{"compound": "ordered GaP₀.₅As₀.₅", "space_group": "P4̄m2, no. 115", "system": "V_{P}⁰ center, supercell of 32 atoms", "method": "DFT-PBE", "average displacement of first-nearest-neighbor atoms away from the defect site [Å]": -0.123, "largest host-atom relaxation distance [Å]": 0.761}
{"compound": "Ta6CN2", "space_group": "P-31m", "system": "F substituting for N, 1 in 6", "method": "DFT-PBEsol", "remark": "doubtful: it includes the strain energy of another functional's geometry", "substitution energy [eV]": 3.0}
{"compound": "Sn₃Ge₆Se₄S₂Te₃", "space_group": "Cm, no. 8", "method": "DFT-PBE", "remark": "doubtful", "reciprocal of the direction-averaged inverse hole effective mass [m_0]": 0.200}
{"compound": "hafnium tantalum carbide HfTa₂C₃", "space_group": "P3̄m1, no. 164", "system": "(101̄0) face, 5.5-Å-thick slab", "method": "DFT-r2SCAN", "near-Fermi-level density of states (DOS, window half-width ≈ 0.2 eV) [states/eV per atom]": 0.429}
{"compound": "TiSi2O6", "space_group": "C2", "system": "P substituting for O (site 3 of 3), 1 in 24", "method": "DFT-HSE06", "computed ε(lowest unoccupied) − ε(highest occupied) [eV]": 2.312, "total magnetization of the cell [Bohr magnetons]": 1, "maximum local spin moment [Bohr magnetons]": 0.351}
{"compound": "ordered Ge₀.₅Si₀.₅O₂", "space_group": "P2₁, no. 4", "method": "HSE06@PBE", "computed electronic band gap [eV]": 6.1}
{"compound": "intermetallic NbTi", "space_group": "Cmmm, no. 65", "system": "(100) face, 8.1-Å-thick slab", "method": "DFT-PBEsol", "avg. NN distance r_NN [Å]": 2.706, "film thickness (nucleus to nucleus) [Å]": 6.186, "shortest interatomic contact [Å]": 2.667}
{"compound": "indium titanium arsenide InTiAs₂", "space_group": "P3m1, no. 156", "system": "(112̄0) face, 4.2-Å-thick slab", "method": "DFT-PBE", "near-Fermi-level density of states (DOS, window half-width ≈ 0.2 eV) [states/eV per atom]": 0.743}